Computed values

- Pt3Cu4 (space group Imm2): r²SCAN resistivity times mean free path along worst axis 24.5 ×10⁻¹⁶ Ω m²
- Ta4WRu3 (space group I4/mmm): r²SCAN resistivity times mean free path along worst axis 21.0 ×10⁻¹⁶ Ω m²
- Sc4Pd15Bi (space group P4/mmm): r²SCAN resistivity times mean free path along worst axis 27.9 ×10⁻¹⁶ Ω m²
- TiGaAl2 (space group I4/mmm): r²SCAN resistivity times mean free path along worst axis 15.6 ×10⁻¹⁶ Ω m²
- Sr2Pt4ZnGa3 (space group P-4m2): r²SCAN resistivity times mean free path along worst axis 26.3 ×10⁻¹⁶ Ω m²
- ThCuPO (space group P4/nmm): r²SCAN resistivity times mean free path along worst axis 718 ×10⁻¹⁶ Ω m²
- MgIn3Ga3 (space group R-3): r²SCAN resistivity times mean free path along worst axis 12.6 ×10⁻¹⁶ Ω m²
- zeta phase FeZn13: r²SCAN resistivity times mean free path along worst axis 19.6 ×10⁻¹⁶ Ω m², spin polarisation of current 48 %